DFT results

cubic cesium lead fluoride, +2% (001) biaxial strain, out-of-plane dimension fixed by MACE-MPA-0 (machine-learned potential) => min. optical phonon freq. at Γ (imag. as negative) -50.76 1/cm